- monoclinic ZrO2, Y–H defect pair (Y_Zr–H_i), charge +1, spin 1/2, about C1 symmetry, nucleus: Zr with 7 O at 2.08 to 2.19 Å, 2.08 Å from the atom with the most spin: PBEsol on HSE06 geometries (remark: a lower, rearranged state exists) quadrupole interaction constant eQV_zz/h for zirconium-91 -31.8 MHz, atomic spin population (Voronoi partitioning) -0.013 electrons
- ordered Hf0.5Zr0.5O2 in Pc, #7, substitutional W on the Hf site (W_Hf), polar orthorhombic phase, Hf and Zr in alternate (001) planes, charge +1, spin 1/2, about C1 symmetry, nucleus: Zr with 7 O at 2.02 to 2.27 Å, 3.42 Å from the atom with the most spin: DD-PBE0 on HSE06 geometries (remark: not checked against measurements; the sign means little, as η is near 1) quadrupole interaction constant eQV_zz/h for zirconium-91 24.8 MHz